amorphous phase of In-Ga-Zn-O with 3:2:1 cation stoichiometry, O atom (bonded to 2 In and 2 Ga at 1.91 to 2.28 Å), undefected host, quenched structure no. 3 by LAK on r2SCAN geometries (remark: such values missed their lab check; a learned potential made the glass; the sign means little, as η is near 1) → ¹⁷O quadrupole coupling constant (C_Q) 2.32 MHz
amorphous Ga-Zn-O with Ga:Zn = 1:2, O atom (bonded to 2 Ga and 2 Zn; 3.63 Å from the defect) at an O vacancy holding two H (charge +2; as one H on metal and a hydroxyl; the missing O was bonded to 1 Ga and 3 Zn; nearest metals Ga at 1.7 Å, Zn at 2.1 Å, Zn at 2.3 Å, Zn at 2.9 Å and Ga at 3.4 Å) by r²SCAN (remark: such values missed their lab check; a learned potential made the glass) → ¹⁷O quadrupole coupling constant (C_Q) -2.37 MHz, EFG asymmetry parameter η 0.81
antipolar orthorhombic (Pbca) Hf0.5Zr0.5O2 with Zn on 3.12% of the cation sites and compensating vacancies on 1.56% of the O sites, clamped to the polar phase's (001) plane at 0% biaxial strain, in its own lowest orientation, one quasi-random Zr16Hf15ZnO63 cell by PBEsol (remark: not checked against measurements) → ΔE relative to the polar Pca2_1 film -8.1 meV per formula unit
low-density amorphous InGaZnO4 (5.24 g/cm³), O atom (neighbours Zn at 1.92 Å (which has 4 O), In at 2.07 Å (4 O), In at 2.12 Å (4 O); 1.87 Å from the defect) at an O vacancy (charge +2; the missing O was bonded to 1 In, 1 Ga and 1 Zn; nearest metals Zn at 1.8 Å, In at 2.3 Å, Ga at 2.5 Å, Ga at 3.5 Å and In at 4.0 Å) by r2SCAN with a full core hole (remark: such values missed their lab check; a learned potential made the glass; includes a lasting rearrangement of the glass) → O K-edge absorption onset shift relative to the same atom without the defect 0.80 eV, defect-induced shift of the same atom's O K-edge absorption centroid -0.34 eV
WSi2 (I4/mmm), Ir migration by the vacancy mechanism, starting from Ir on Si's site and a vacancy of Si, whose lowest pair has Ir moved to W's site, rich limits set by the pure elements or spontaneous vacancies, ignoring other compounds by PBEsol on r2SCAN geometries (remark: the same calculation in r2SCAN missed its lab check; may not be converged with the cell's size; an upper bound; sensitive to the numerical settings; diffusion in real samples may be far faster) → diffusion activation energy at the equilibrium vacancy concentration under W-rich conditions 1.97 eV, diffusion activation energy at the equilibrium vacancy concentration under Si-rich conditions 2.64 eV
Ir(C2H4)2(O2C5H7) adsorbed on Si-precovered Ir(111) at 7.4 Si nm⁻², 1.61 nm² cell, acac: acetylacetonate by r2SCAN+rVV10//rev-vdW-DF2 (remark: the same calculation in rev-vdW-DF2 missed its lab check on clean surfaces) → energy of adsorption (negative = exothermic) -3.87 eV
interstitial O in the near-interface region of the Al2O3/GaN(0001) system, 3.2 Å into the GaN from interface 1, the Ga face, (0001), of GaN against Al2O3, bonded to 4 Ga at charge +2, bonded to 2 Ga + 1 N at charge 0 by HSE06 (remark: one site in one model; a metastable level; includes a wider rearrangement of the stack; the defect moves or rebonds away from this site; this method missed its lab check) → thermodynamic charge-state transition energy (+1/0) measured from the valence band top of amorphous Al2O3 1.48 eV, (+1/0) charge transition level below the CBM of amorphous Al2O3 3.96 eV
alpha-aluminum oxide, Fe_i, N↑ − N↓ equivalent to 0 μB at q = +2 and 1 μB at q = +1, higher-lying local minimum at q = +1 by HISS (remark: the spin is unsure; a lower electronic state was found; such values missed their lab check) → Eem for electron capture at q = +2 (vertical, if radiative) 2.11 eV, vertical excitation energy from the defect level to the CBM, initial charge state +1 5.55 eV, classical (Franck-Condon) emission energy for radiative hole capture at charge +1 3.90 eV, vertical photoionization energy for hole emission from charge state +2 7.34 eV
reaction 7/2 [AlH(CH3)2]2(g) + 1/3 [CuI]3(g) → CuAl2(s) + 4 Al(CH3)3(g) + Al(CH3)2I(g) + 7/2 H2(g) by CCSD(T) with measured sublimation enthalpies and rev-vdW-DF2's formation energy of the solid → enthalpy of reaction at 298 K 1.08 eV
Ta_3 cluster supported on a MoTe2 monolayer, lowest-energy isomer identified, without surface reaction by PBEsol (remark: the same calculation in r2SCAN+rVV10 missed its lab check; rests on an intact structure that is metastable against reacting with the surface) → energy per atom to break the cluster up completely into isolated adatoms on the surface 2.46 eV, single-atom removal energy, referenced to an isolated adatom on the surface 4.28 eV, excess energy per atom relative to the bulk metal 3.71 eV, Eb/n relative to isolated gas-phase atoms (positive = bound) 5.22 eV
CuAu-I ordered InGaAs2 (P-4m2), S migration by the interstitial mechanism, an ordered alloy, path: the lowest for long-range travel within one plane, charge 0 by r²SCAN (remark: a rival form or path lies close; not checked against measurements) → activation volume for migration (positive when the barrier increases with pressure) 3.0 Å³, rate of change of the diffusion barrier with equibiaxial tensile strain in the (001) plane -72 meV/%, (∂Em/∂ε)_min over orientations, uniaxial stress along [100] in the tetragonal setting, tension positive -84 meV/%, max. dE_m/dε over orientations (uniaxial stress ∥ [100], tetragonal cell, tensile ε > 0) 13 meV/%
amorphous In-Zn-O with In:Zn = 1:1, Zn atom (bonded to 4 O; 3.26 Å from the defect) at an O vacancy (charge 0; the missing O was bonded to 4 In; nearest metals In at 1.4 Å, In at 2.0 Å, In at 2.4 Å, In at 2.5 Å and Zn at 3.3 Å) by r²SCAN (remark: such values missed their lab check; a learned potential made the glass) → ⁶⁷Zn quadrupole coupling constant (C_Q) 16.7 MHz, EFG asymmetry parameter η 0.26
HfO2/SiO2 on Si(001), O atom (bonded to 2 Si at 1.62 to 1.64 Å with an angle of 149°; 2.0 Å from the defect's centre; at the Si/SiO2 interface at the channel's lower face) at a Si dangling bond (backed by two Si and one O) with added F (charge 0; 0.1 Å into the amorphous SiO2 from the Si/SiO2 interface at the channel's lower face) in a stack by PBEsol ΔSCF on HSE06 geometries (remark: atoms' shifts narrowly missed their lab check; one small model of the interface) → ΔEB(O 1s) relative to the average inside the defect-free amorphous SiO2 on the upper channel surface -1.00 eV, ΔEIS(O 1s) relative to the mean line in defect-free amorphous SiO2 on the channel's upper face -0.04 eV, final-state (screening) part of the O 1s shift relative to the mean line inside the amorphous SiO2 on the channel's upper face without the defect -0.96 eV
initially bare monoclinic HfO2 (-111) surface at a HBr coverage of 5.3 nm⁻², removal of one surface atom as HfBr4(g), in-plane supercell area: 1.31 nm2 by rev-vdW-DF2//r2SCAN+rVV10 (remark: not checked against measurements; a rebuilt layer, which a real surface needn't reach; an upper bound) → energy of removal at the most favourable site found, using surface ligands where any are needed 5.68 eV
the gas-phase oxidative addition Ir(hfac)(CO)2 + N2H4 → Ir(hfac)(NH2)2(CO)2, hfac: hexafluoroacetylacetonate by PW6B95-D3(BJ)//ωB97X-D3(BJ) (remark: the same calculation in ωB97M-V missed its lab check on transition metals' reaction enthalpies) → H(products) − H(reactants) at 298 K -23.0 kJ/mol
reconstructed NH2- and NH-terminated amorphous Si3N4 surface with 5.2 HF/nm² added, recoil ejection of NH3 from the surface, centre-of-mass kick of 0.5899 eV on NH3 away from the surface along its normal, not covalently bonded, N lying 2.21 Å below the highest atom, 1.16 nm² cell, 0 K, single run by r2SCAN molecular dynamics (remark: may be off, as the trajectory didn't conserve energy well; a learned potential made the glass) → atomic-sphere magnetic moment of the NH3 group at t = 181.3 fs 0.00 Bohr magnetons, atomic-sphere magnetic moment of the NH3 group at t = 214.3 fs 0.00 Bohr magnetons
MgZn3Se4 (P-43m), Er on Zn's site, an ordered alloy by r2SCAN with HSE06 band edges + a hydrogenic model with r2SCAN's band mass (remark: the host's gap may be too narrow; this method missed its lab check; 4f levels left out) → (+1/0) charge transition level above the VBM 2.61 eV, (+1/0) charge transition level below the CBM 0.03 eV
diamond cubic silicon, Ga_Si–Ni_i center, most stable geometry for each charge state by HSE06 → E_f(strained) − E_f(unstrained) for q = -1 at EF = E_VBM, hydrostatic ΔV/V0 = -1.5% 63 meV, E_f(strained) − E_f(unstrained) for q = -1 at EF = E_VBM, hydrostatic ΔV/V0 = +1.5% -64 meV, strain-induced change in formation energy of the defect in charge state -1 with the Fermi level at the valence band maximum, most favourable orientation, (001) biaxial strain of -2% 2 meV, strain-induced change in formation energy of the defect in charge state -1 with the Fermi level at the valence band maximum, most favourable orientation, (001) biaxial strain of +2% -280 meV, formation energy at -1% strain under [110] uniaxial stress relative to the unstrained crystal, charge state -1, energetically most favourable orientation, Fermi level at the valence band maximum -53 meV, formation energy at +1% strain under [110] uniaxial stress relative to the unstrained crystal, charge state -1, energetically most favourable orientation, Fermi level at the valence band maximum -71 meV
amorphous In-Ga oxide (In:Ga = 2:1), In atom (bonded to 5 O; 3.90 Å from the defect) at an O vacancy holding one H (charge -1; as H on metal; the missing O was bonded to 2 In and 2 Ga; nearest metals In at 1.9 Å, Ga at 2.1 Å, In at 2.2 Å, Ga at 2.3 Å and Ga at 3.4 Å) by HSE06 on r2SCAN geometries (remark: such values missed their lab check, which had only other elements; a learned potential made the glass; it may ionize in a larger cell; metals trap two of the electrons, and in HSE06 such forms are almost never as stable as charge +1; includes a lasting rearrangement of the glass) → ¹¹⁵In C_Q -339 MHz
nitrogen on the oxygen site near the interface of a-HfO2 on a-In3GaZn2O8, at a depth of 6.4 Å in amorphous In3GaZn2O8 from interface 1, with 1 Ga, 2 In and 1 Zn nearest neighbors by HSE06 (remark: one site in one model; a metastable level; the glass itself may hold the carrier; includes a wider rearrangement of the stack; this method missed its lab check; includes rebonding) → vertical charge transition level above the VBM of amorphous In3GaZn2O8 (charge 0 → +1) -0.07 eV, relaxation energy after the vertical transition from charge 0 to +1 1.53 eV, ΔQ (+1/0) 12.0 amu^½ Å
uncovered (0001) face of cobalt, surface Co atom (bonded to 9 Co, and to Cl of the adsorbate; 0.1 Å above the adsorbate-free surface's top heavy atom; one of 8 alike) beside the adsorbed product of the step TaCl5 → TaCl4* + Cl*, areal coverage of 1.19 per square nanometer by r2SCAN ΔSCF on r2SCAN+rVV10 geometries (remark: its lab check passed, but had no case like this; the product may have lower forms; about the mean of a spin-split line) → XPS chemical shift of Co 2p3/2 from the substrate component -0.17 eV, initial-state Co 2p3/2 chemical shift referenced to the substrate signal -0.15 eV, Co 2p3/2 core-level shift from the substrate line (final-state part only) -0.02 eV
aqueous conversion of [La(C2O4)(OH)(H2O)5] (dodecahedral, singlet, ligand bound by 2 carboxyl O) to [La(C2O4)(OH)(H2O)4] (capped octahedral, singlet, ligand bound by 2 carboxyl O), balanced by liquid water; ligand, in any protonation state: oxalate by ωB97M-V/SMD//B3LYP-D4 with 12 explicit outer waters and a learned potential's vibrations (remark: not checked against measurements; unsure by about 10 kJ/mol) → change in standard Gibbs free energy at 25 °C 26.0 kJ/mol
CuI (copper iodide) (F-43m, #216), (111)[11-2] shear loading, all other σij = 0 by RPBE → τ_true(γ = 37.6%) 1.98 GPa
rutile tin dioxide, Fe_Sn, charge state -1, 5 unpaired electrons, free-carrier scattering neglected, defect concentration 1 × 10²⁰ cm⁻³ by r2SCAN + T-matrix and Boltzmann transport (remark: this method missed its lab check on dopants that give free carriers; the defect's scattering is probably a little low; leaves out scattering by the defect's spin or reorientation) → κ_lat perpendicular to c at 300 K 37.7 W/(m·K), lattice thermal conductivity along the c axis at 300 K 54.5 W/(m·K)
SiClCH2CHCH2(ads) → SiCH2CHCH2(ads) + Cl(ads) on CoSi2(110) with mixed Co/Si termination by harmonic transition-state theory on rev-vdW-DF2 (remark: this method missed its lab check on barriers; the surface itself rearranges) → log10 kf(200 °C) in s⁻¹ 6.3, log10 kf(300 °C) in s⁻¹ 7.6, log10 kf(400 °C) in s⁻¹ 8.5
formation of [V(C3H2O4)(H2O)4]⁺ from [V(H2O)6]³⁺ and C3H2O4²⁻ in aqueous solution with release of 2 H2O, ligand, in any protonation state: malonate by PBE0-D3(BJ)/SMD//B3LYP-D4 with no outer waters (remark: the same calculation in ωB97M-V/SMD missed its lab check; the method's mean absolute error on like measurements is 10.0 log units) → log₁₀ K_bind (25 °C) 27.0
interstitial Ge near the interface of HfO2/SiO2 on Si0.75Ge0.25(001) strained to Si, 1.4 Å into the amorphous SiO2 from interface 4, the lower (001) face of Si0.75Ge0.25 against SiO2, bonded to 3 O at charge +2, bonded to 1 H + 1 O + 2 Si at charge 0 by HISS (remark: one site in one model; the defect moves or rebonds away from this site; not converged with the cell's size; its depth differs with its charge; the same calculation in HSE06 missed its lab check) → defect effective U parameter centered on charge state +1 -2.46 eV
amorphous Al2O3 on an amorphous InGaZn4O7 substrate, added O atom (bonded to 2 Al at 1.80 to 1.86 Å and 1 Ga at 2.02 Å; 0.6 Å into the amorphous Al2O3 from the interface) at interstitial O (charge -2; 0.6 Å into the amorphous Al2O3 from the interface) in a stack by PBEsol ΔSCF on HSE06 geometries (remark: atoms' shifts narrowly missed their lab check; one small model of the interface; includes a wider rearrangement of the stack) → O 1s BE shift (reference: mean peak position inside the amorphous Al2O3, defect absent) -1.53 eV, initial-state part of ΔEB(O 1s) w.r.t. the mean EB of interior sites in amorphous Al2O3 with the defect absent -1.05 eV, final-state relaxation component of the oxygen 1s photoemission shift from the average line inside the amorphous Al2O3 before the defect is introduced -0.48 eV
HfZrO4 (HZO) (Pc, #7), La_Zr–Y_Hf center, polar orthorhombic phase, Hf and Zr in alternate (001) planes, charge -1, spin 1/2, about C1 symmetry, nucleus: Zr with 7 O at 2.03 to 2.31 Å, 2.13 Å from the atom with the most spin by PBEsol on HSE06 geometries (remark: this charge is never the stable one) → Voronoi spin population of the atom -0.009 electrons
gaseous SiF3(SMe), name: trifluoro(methanethiolato)silane by G0W0@ωB97X-D3(BJ)//ωB97X-D3(BJ) → binding energy of occupied level 7, counted from the highest, with levels of like energy grouped 16.9 eV, binding energy of occupied level 8, counted from the highest, with levels of like energy grouped 17.5 eV, binding energy of occupied level 9, counted from the highest, with levels of like energy grouped 18.4 eV, binding energy of occupied level 10, counted from the highest, with levels of like energy grouped 20.0 eV
the gas-phase protolysis Hf(N(CH3)2)3Cp + N2H4 → Hf(N(CH3)2)2(NH2NH)Cp + HN(CH3)2 by ωB97X-D3(BJ) → molar reaction entropy ΔrS at T = 298 K and p = 1 bar -2.9 J/(mol K), zero-point energy correction to the reaction enthalpy 2.1 kJ/mol
α-cristobalite SiO2(101) with 4.9 single silanols per nm², C atom (in C6H18N3O3Zr; bonded to 2 H, N and O) of the adsorbed product of the step O-Zr(NMe2)3* + O3 → O-Zr(NMe2)2(NMeCH2-OOOH)* (earlier: Zr(NMe2)4 binds at O-H and loses NMe2 as HNMe2), coverage 0.61 per nm² by r2SCAN+rVV10 (remark: the product may have lower forms) → carbon–hydrogen bond length 1.10 Å, carbon–nitrogen bond length 1.40 Å, carbon–oxygen bond length 1.49 Å, vertical offset Δz from the highest non-H atom of the pre-adsorption surface 2.9 Å